First-principles data

formula  space group  theory  remark  formation energy per atom [eV/atom]
BeCd<sub>3</sub>S<sub>4</sub>  P-43m, No. 215  r2SCAN+D4  -  -0.92
Rh<sub>2</sub>CoSb  I4/mmm, No. 139  SevenNet-l3i5 (machine-learned potential)  -  -0.21
WIr<sub>2</sub>Ni  I4/mmm, No. 139  r²SCAN  -  -0.25
HfNbZn<sub>2</sub>  Fm-3m, No. 225  LDA  -  -0.05
CaMgIn  P4/nmm, No. 129  LDA  -  -0.39
ordered In<sub>0.5</sub>Al<sub>0.5</sub>Sb  Pmmn, No. 59  optB86b-vdW  doubtful: it includes the strain energy of another functional's geometry  0.02
Hg<sub>7</sub>S<sub>5</sub>Se<sub>2</sub>  R3m, No. 160  PBEsol  -  -0.20
SrIrGe2  R-3m  LDA  -  -0.59